Calculated properties

Compound  Space group  Case  Functional  Remark  Result
HBr on Si(100)-(2×1) with each dimer atom capped by a single Cl  -  molecularly adsorbed at 0.85 per nm²  CCSD(T)-corrected RPA+rSE//r2SCAN+rVV10  not checked against measurements  E_ads (negative for stable adsorption) -0.17 eV
bare Ru(0001)  -  reaction HfCl4 → HfCl3* + Cl* at a full inhibitor layer of butylamine (bound by BuNH2 → C4H10N* + ½ H2; 2.5 per nm²), 1.57 nm² cell, gas at 10 Pa  transition-state theory on rev-vdW-DF2//r2SCAN+rVV10  not checked against measurements; the inhibitors move aside, over an unknown barrier; with estimated vibrations  common logarithm of the rate coefficient for the reverse process (per second) at 250 °C 9.4; log10 of the reactive sticking probability at 250 °C -0.7
gaseous PbF4  -  -  PBE0-D3(BJ)  -  r(Pb-F) between the central atom and the ligand 1.972 angstrom; IAO atomic charge at the Pb center 2.10 e; central-atom Pb charge from Bader charge analysis 2.42 e
gaseous ZnCpCl  -  name: chloro(cyclopentadienyl)zinc  binary-encounter-Bethe (BEB) theory on Hartree-Fock orbitals with an ωB97M-V threshold  not checked against measurements  total electron ionization cross section at 70 eV 15.8 Å²; total electron ionization cross section at 100 eV 15.5 Å²; total electron ionization cross section at 200 eV 12.6 Å²; total electron ionization cross section at 500 eV 7.67 Å²; total electron ionization cross section at 1000 eV 4.77 Å²
aqueous half-reaction [Cr(OH)2(H2O)4]⁺ + H⁺ + e⁻ ⇌ [Cr(OH)(H2O)4]⁺ + H2O  -  -  ωB97M-V/C-PCM//B3LYP-D4 with no outer waters  the same calculation in ωB97M-V/SMD missed its lab check  standard half-cell reduction potential versus SHE -0.09 V
the reaction cyclo[CCCH2CHCCCHCH2]* → CCHCH2CCCH2CHC* on Rh(211)  -  -  harmonic transition-state theory on RPBE//rev-vdW-DF2  -  200 °C forward rate constant, log10(k/s⁻¹) 3.9; 300 °C forward rate constant, log10(k/s⁻¹) 5.6; 400 °C forward rate constant, log10(k/s⁻¹) 6.8; log10(k_−1/s⁻¹), reverse step, T = 300 °C 2.1
unsupported (101) nanosheet comprising 4 cationic layers of orthorhombic Pca21-HfO2  -  uncapped clean surfaces, c-axis polar  one-shot HSE06 on r2SCAN+rVV10 orbitals and geometries  not checked against measurements; the k-mesh can miss a band edge  ionisation potential at the positive polar surface 6.01 eV; ionization energy of the negative polar surface 7.15 eV; electron affinity (EA) on the face with positive polarisation charge 1.66 eV; electron affinity of the negative polar surface 2.79 eV; computed band gap (counting any surface states) 4.36 eV
clean (110) surface of tungsten  -  surface W atom (bonded to 10 W, and to F of the adsorbate; level with the adsorbate-free surface's top heavy atom; one of 4 alike) beside the adsorbed product of the step WF6 → WF5* + F*, areal coverage of 0.88 per square nanometer  r2SCAN+rVV10  the product may have lower forms  min. W-W bond distance 2.70 angstrom; length of the longest tungsten–tungsten bond 3.30 angstrom; interatomic distance of the W-F bond (substrate to adsorbate) 2.10 angstrom
4H-SiC  P63mc  Mo on Si's site, 4H polytype, quasi-cubic (k) Si site, neutral, 2 unpaired electrons, 1e20 defects/cm³  HSE06 (partly with r2SCAN force constants) + T-matrix and Boltzmann transport  the same calculation in r2SCAN missed its lab check; leaves out scattering by the defect's spin or reorientation; from a small supercell, whose images affect the defect strongly  300 K lattice thermal conductivity k⊥c 186 W/(m·K); lattice contribution to the thermal conductivity in the c direction at 300 K 159 W/(m·K)
gaseous ZnMe(NHMe)  -  name: methyl(methylamido)zinc  ωB97X-D3(BJ)  -  zinc–carbon distance (centre to ligand) 1.930 angstrom; Zn-N internuclear distance 1.814 angstrom; carbon–zinc–nitrogen angle 180 °
substrate-free Hf0.5Zr0.5O2 film 5 cation layers thick, cut parallel to the (100) plane of the tetragonal P42/nmc crystal  -  orientation given in the axes of a 3.6 × 3.6 × 5.2 Å cell, Hf planes alternating with Zr planes, both faces clean  r2SCAN on r2SCAN+rVV10 geometries  not checked against measurements  specific surface energy (mean of both faces) 1.66 J/m²; excess energy over the monoclinic bulk crystal (space group P21/c) 880.9 meV per cation; energy of the parent bulk crystal relative to the bulk monoclinic (P21/c) phase 113.7 meV per cation; magnitude of the vacuum-level offset between the two faces 0.00 eV
amorphous oxide with a metal composition of In:Ga:Zn = 2:2:1  -  In atom (neighbours O at 2.13, 2.21, 2.23, 2.26 and 2.31 Å; H at 1.82 Å; nearest metal In at 3.06 Å; 1.82 Å from the defect) at interstitial H (charge -1; as H on metal; nearest metals In at 1.8 Å, In at 2.1 Å, Ga at 3.3 Å, Zn at 3.4 Å and In at 3.6 Å)  r2SCAN meta-GGA  not checked against measurements; a learned potential made the glass; usually not the lowest form at this charge; without the cell's charged background, about 0.2 eV higher per unit of positive charge; with the core hole its sign may differ  In 1s BE shift (initial state only) vs. mean In BE of the defect-free film -0.04 eV; initial-state In 1s core-level binding energy shift relative to the same atom in the defect-free structure -0.36 eV
gas-phase reaction AsMe2(tBu) → AsMe2 + tBu  -  -  a collision-limit estimate on r2SCAN-D4//PBE0-D3(BJ)  not checked against measurements  log10 of the upper-bound first-order rate constant (s⁻¹) in the high-pressure limit at 200 °C -2.9; log10 of the upper-bound first-order rate constant (s⁻¹) in the high-pressure limit at 300 °C 1.1; log10 of the upper-bound first-order rate constant (s⁻¹) in the high-pressure limit at 400 °C 3.9
bare Mo(110)  -  reaction Mo(MeCp)(CO)2(NO) → O* + C8H7MoNO2* (Mo(MeCp)(CO)2(NO) = dicarbonyl(methylcyclopentadienyl)(nitrosyl)molybdenum) at a full inhibitor layer of (dimethylamino)trimethylsilane (bound by SiMe3(NMe2) → SiC5H14N* + ½ H2; 2.0 per nm²), less one molecule per cell,, 1.54 nm² cell  r2SCAN+rVV10  not checked against measurements  reaction energy to the adsorbed products, relative to the separated reactants -9.86 eV
gas-phase reaction Fe(CO)5 → Fe(CO)4 + CO  -  -  ωB97M(2)//PBE0-D3(BJ)  this method missed its lab check; far from the other functionals; a ground state's spin is unsure  bond strength as the dissociation enthalpy at T = 298 K 254.5 kJ mol⁻¹
Ti(C6H6)2 adsorbed on the N/Ti-terminated TiN(100) surface  -  -  RPBE//rev-vdW-DF2  the same calculation in rev-vdW-DF2 missed its lab check  adsorption energy (negative values indicate binding) 0.44 eV; formation energy referenced to solid Ti and gas-phase CH4 and H2 14.88 eV
Ga2O3 with an amorphous structure  -  Ga atom (bonded to 5 O; 2.31 Å from the defect) at interstitial H (charge +1; as a hydroxyl; nearest metals Ga at 2.3 Å, Ga at 2.4 Å, Ga at 2.4 Å, Ga at 2.8 Å and Ga at 3.0 Å)  HSE06 on r2SCAN geometries  such values missed their lab check; a learned potential made the glass  ⁷¹Ga quadrupole coupling C_Q (eQV_zz/h) 15.9 MHz
cyclo[CH2CH2CH2CHCH]* -> cyclo[CH2CH2CHCHCH]* + H* on Si-terminated CoSi2(111)  -  -  harmonic transition-state theory on rev-vdW-DF2  this method missed its lab check on barriers  200 °C forward rate constant, log10(k/s⁻¹) 7.3; 300 °C forward rate constant, log10(k/s⁻¹) 8.4; 400 °C forward rate constant, log10(k/s⁻¹) 9.2; log₁₀(k_−1/s⁻¹), reverse step, per site with θ = 1 for each reacting adsorbate, T = 300 °C 7.8; log₁₀ of the surface reaction probability per collision from the gas phase at 300 °C -3.3
α-quartz SiO2  -  magnesium on the silicon site paired with magnesium on the silicon site (Mg_{Si}–Mg_{Si}), q = -2  r2SCAN meta-GGA  such values missed their lab check  O 1s EB(defective) − EB(pristine) in the initial-state picture for an atom 1.3 Å from the defect centre -1.19 eV; O 1s EB(defective) − EB(pristine) in the initial-state picture for an atom 1.9 Å from the defect centre -0.45 eV; O 1s EB(defective) − EB(pristine) in the initial-state picture for an atom 2.0 Å from the defect centre -2.65 eV; O 1s EB(defective) − EB(pristine) in the initial-state picture for an atom 2.3 Å from the defect centre -3.86 eV; O 1s EB(defective) − EB(pristine) in the initial-state picture for an atom 2.6 Å from the defect centre -3.65 eV; O 1s EB(defective) − EB(pristine) in the initial-state picture for an atom 3.2 Å from the defect centre -3.56 eV
zinc-blende SiGe  F-43m  B on Si's site next to a vacancy of Si, an ordered alloy, in its lowest form at each charge  r2SCAN meta-GGA  the spin is unsure; not checked against measurements  P_min (q = -1, EF at VBM), lowest principal value of the elastic dipole tensor Pij (P > 0 for expansion) -14.8 eV; P2 (principal elastic dipole components ordered P1 ≤ P2 ≤ P3, positive = expansive), q = -1, EF = E_VBM -12.6 eV; maximum eigenvalue of the elastic dipole tensor Pij for q = -1 and EF = E_VBM (positive = expansive) -12.1 eV
the reaction Al(N(CH3)2)Cl2* → Al(N(CH3)2)Cl* + Cl* on Al/Ir-terminated IrAl(110)  -  -  optB88-vdW//rev-vdW-DF2  this method puts whole depositions too far uphill  reaction energy with each species adsorbed separately 0.05 eV
AlN(10-10), with one F on each top Al and one H on each top N, after adsorbing 6.5 HF per nm²  -  lateral cell area of 0.93 nm²  r2SCAN+rVV10  a rebuilt layer, which a real surface needn't reach  Q_Bader (mean, before modification) of surface N that ends up bonded to 1 added H -2.49 e; Q_Bader (mean, after modification) of surface N bonded to 1 added H -2.07 e; dbb(N–Al), mean over intact back bonds, before modification, surface N bonded to 1 added H 1.881 angstrom; mean d(N–Al) of intact back bonds, post-modification, surface N with 1 added H 1.899 angstrom
P21/c ZrO2 with 18.8% of the cations replaced by Yb, charge-balanced by O vacancies at 4.69% site concentration  -  unstressed, disorder represented by a single Zr26Yb6O61 quasirandom cell  r2SCAN+rVV10  not checked against measurements; the polar phase is strongly distorted; the monoclinic phase is strongly distorted  total energy relative to the ferroelectric orthorhombic phase (Pca21) -9.5 meV per formula unit
hydrogenation of the surface acac ligand to Hacac* by N2H4*, leaving NH2NH*, on Cu(111)  -  Hacac: acetylacetone (enol), acac: acetylacetonate  optB88-vdW//rev-vdW-DF2  the same calculation in rev-vdW-DF2 missed its lab check; a lower minimum lies just before the saddle  activation energy relative to the separately adsorbed reactants 0.35 eV
Mo (single atom) / free-standing pristine 1L InSe  -  -  r2SCAN+rVV10  not checked against measurements; the top is a crossing of two electronic states; a trap on the path costs more to leave; the highest hop lies on one face, not in the crossing; assumes that the spin changes freely  through-plane migration barrier across the sheet from the landing site 0.23 eV
amorphous indium-gallium oxide (1:5 In:Ga)  -  O atom (bonded to 1 In and 3 Ga at 1.98 to 2.29 Å), defect-free quenched configuration #1  HSE06 on r2SCAN geometries  such values missed their lab check; a learned potential made the glass; the sign means little, as η is near 1  ¹⁷O quadrupolar coupling constant C_Q 0.92 MHz
gas-phase fragmentation of InBr⁺ to Br⁺ and neutral In  -  -  ωB97M-V//ωB97X-D3(BJ)  not checked against measurements  E_diss at 0 K 6.27 eV
gas-phase reaction GeCl(NH2)3 → GeCl(NH2)2 + NH2  -  -  ωB97M-V//PBE0-D3(BJ)  not checked against measurements  bond strength as the dissociation enthalpy at T = 298 K 361.8 kJ mol⁻¹; Gibbs free energy change of the reaction at 298 K and 1 bar 310 kJ mol⁻¹; Gibbs free energy change of the reaction at 500 K and 1 bar 275 kJ mol⁻¹; Gibbs free energy change of the reaction at 700 K and 1 bar 240 kJ mol⁻¹
cassiterite (SnO2)  -  nitrogen on the oxygen site paired with an interstitial hydrogen atom (N_{O}–H_{i}), charge +1, spin 1/2, about Cs symmetry, nucleus: O with 3 Sn at 2.05 to 2.09 Å, 2.9 Å from the atom with the most spin, mean of 2 alike  HSE06 hybrid DFT  a lower, rearranged state exists  smallest-magnitude principal value of the ¹⁷O hyperfine tensor 0.17 MHz; ¹⁷O A-tensor eigenvalue of intermediate magnitude 0.55 MHz; largest-magnitude principal value of the ¹⁷O hyperfine tensor -7.93 MHz; core-polarization contribution to the ¹⁷O isotropic hyperfine coupling constant 1.85 MHz
GaN  -  boron on the gallium site paired with an interstitial hydrogen atom (B_{Ga}–H_{i}), charge +1, Cs symmetry, local vibrational mode: the 5th highest of 13  r2SCAN meta-GGA  -  proportion of the vibrational mode's kinetic energy carried by an N neighbour 1.52 Å away from the B of the defect (greatest share of 3 such neighbours) 0.36; fraction of the mode's kinetic energy on an N atom 1.52 Å from the defect's B (2nd largest fraction among 3 such atoms) 0.18; mode kinetic energy fraction on N at 1.52 Å from the defect B atom (3rd highest value among 3 such neighbors) 0.17; mode kinetic energy fraction on the defect H 0.16; fractional contribution to the kinetic energy of the mode from one nitrogen atom located 1.01 Å from the defect hydrogen 0.05; mode kinetic energy fraction on the defect B 0.03
gaseous BaI2  -  name: barium diiodide  B2GP-PLYP-D3(BJ)//ωB97X-D3(BJ)  not checked against measurements; probably a little low, as the bonds to iodine come out too short  vertical electron affinity 1.03 eV; anion vertical detachment energy 1.14 eV
near-interface C_Si defect in SiO2/4H-SiC(1-100)  -  1.1 Å into the 4H-SiC from interface 1, at a site bonded to 3 C + 1 O  HSE06 hybrid DFT  one site in one model; includes a wider rearrangement of the stack; its rebonding leaves an atom further out short of a bond; this method missed its lab check  Fermi level above the 4H-SiC VBM at which charge states +2 and 0 have equal formation energy 0.00 eV; (+2/0) level below EC of 4H-SiC 3.13 eV; Et − Ev (+2/0), a-SiO2 2.15 eV; thermodynamic transition level (+2/0), energy below the conduction band minimum of amorphous SiO2 5.32 eV